Calculated properties

Within DFT (LDA), ZrNb2CN2 [Immm, no. 71] (fixed TaNb2CN2 cell) is found to have a density of electronic states g(E) within roughly 0.2 eV on either side of the Fermi level of 0.380 states/eV per atom.